We ran HSE06 (partly with r2SCAN force constants) + T-matrix and Boltzmann transport on a substitutional Pb atom (Pb_Si) in Si (neutral) (remark: the same calculation in r2SCAN missed its lab check) and found that its phononic thermal conductivity at room temperature with 1 × 10¹⁷ defects per cubic centimeter is 171 W/m·K, its lattice thermal conductivity at room temperature for a defect concentration of 1 × 10¹⁸ cm⁻³ is 159 W/m·K, its lattice thermal conductivity at room temperature for a defect concentration of 1 × 10¹⁹ cm⁻³ is 126 W/m·K and its lattice thermal conductivity at room temperature for a defect concentration of 1 × 10²⁰ cm⁻³ is 61.8 W/m·K.
When a Hf dopant on a Si site (Hf_Si) in 3C-SiC (neutral, 1e20 defects/cm³) is calculated with PBEsol (partly with r2SCAN force constants) + T-matrix and Boltzmann transport (remark: the same calculation in r2SCAN missed its lab check; from a small supercell, whose images affect the defect strongly), the k_L (T = 300 K, boundary scattering length 20 nm) is 30.0 W/m·K, the k_L (T = 300 K, boundary scattering length 100 nm) is 64.5 W/m·K and the k_L (T = 300 K, boundary scattering length 1000 nm) is 96.0 W/m·K.
We ran PBEsol (partly with r2SCAN force constants) + T-matrix and Boltzmann transport on an In dopant on a Si site (In_Si) in β-Si₃N₄ (space group P6₃/m, no. 176) (charge -3, In relaxed off the site, like an interstitial beside a vacancy, no free-carrier scattering, 1e20 defects/cm³, averaged over directions) (remark: the same calculation in r2SCAN missed its lab check on dopants that give free carriers; the defect's scattering is probably a little low; this method makes the pure crystal's conductivity far too high) and found that its k_L (T = 300 K, boundary scattering length 20 nm) is 14.1 W/m·K, its k_L (T = 300 K, boundary scattering length 100 nm) is 23.5 W/m·K and its k_L (T = 300 K, boundary scattering length 1000 nm) is 34.2 W/m·K.
We ran HSE06 (partly with r2SCAN force constants) + T-matrix and Boltzmann transport on an As dopant on a B site (As_B) in zinc-blende BP (charge +2, no free-carrier scattering) (remark: the same calculation in r2SCAN missed its lab check on dopants that give free carriers; from a small supercell, whose images affect the defect strongly) and found that its phononic thermal conductivity at room temperature with 1 × 10¹⁷ defects per cubic centimeter is 531 W/m·K, its lattice thermal conductivity at room temperature for a defect concentration of 1 × 10¹⁸ cm⁻³ is 496 W/m·K, its lattice thermal conductivity at room temperature for a defect concentration of 1 × 10¹⁹ cm⁻³ is 369 W/m·K, its lattice thermal conductivity at room temperature for a defect concentration of 1 × 10²⁰ cm⁻³ is 183 W/m·K and its κ_ph (T = 300 K, n_def = 1 × 10²¹ cm⁻³) is 62.1 W/m·K.
We ran HSE06 (partly with r2SCAN force constants) + T-matrix and Boltzmann transport on a Cl dopant on a P site (Cl_P) in GaP (charge +2, no free-carrier scattering, 1e20 defects/cm³) (remark: the same calculation in r2SCAN missed its lab check on dopants that give free carriers) and found that its κ_lat at room temperature with the defects modeled as pure mass disorder is 113 W/m·K.
When B on Al's site in AlSb (space group F-43m) (neutral) is calculated with PBEsol (partly with r2SCAN force constants) + T-matrix and Boltzmann transport (remark: the same calculation in r2SCAN missed its lab check), the phononic thermal conductivity at room temperature with 1 × 10¹⁷ defects per cubic centimeter is 40.7 W/m·K, the lattice thermal conductivity at room temperature for a defect concentration of 1 × 10¹⁸ cm⁻³ is 40.5 W/m·K, the lattice thermal conductivity at room temperature for a defect concentration of 1 × 10¹⁹ cm⁻³ is 38.1 W/m·K, the lattice thermal conductivity at room temperature for a defect concentration of 1 × 10²⁰ cm⁻³ is 27.7 W/m·K and the κ_ph (T = 300 K, n_def = 1 × 10²¹ cm⁻³) is 13.2 W/m·K.
When interstitial F in α-Al2O3 (space group R-3c) (charge -1, no free-carrier scattering, 1e20 defects/cm³) is calculated with HSE06 (partly with r2SCAN force constants) + T-matrix and Boltzmann transport (remark: the same calculation in r2SCAN missed its lab check on dopants that give free carriers; the defect's scattering is probably a little low), the κ_lat perpendicular to c at room temperature is 30.8 W/m·K and the phonon thermal conductivity parallel to the c-axis at room temperature is 32.4 W/m·K.
When a Ca dopant on an In site (Ca_In) in cubic In₂O₃ (C2-symmetric In site, charge -1, no free-carrier scattering) is calculated with PBEsol (partly with r2SCAN force constants) + T-matrix and Boltzmann transport (remark: the same calculation in r2SCAN missed its lab check on dopants that give free carriers; the defect's scattering is probably a little low), the phononic thermal conductivity at room temperature with 1 × 10¹⁷ defects per cubic centimeter is 12.8 W/m·K, the lattice thermal conductivity at room temperature for a defect concentration of 1 × 10¹⁸ cm⁻³ is 12.8 W/m·K, the lattice thermal conductivity at room temperature for a defect concentration of 1 × 10¹⁹ cm⁻³ is 12.7 W/m·K, the lattice thermal conductivity at room temperature for a defect concentration of 1 × 10²⁰ cm⁻³ is 12.2 W/m·K and the κ_ph (T = 300 K, n_def = 1 × 10²¹ cm⁻³) is 9.67 W/m·K.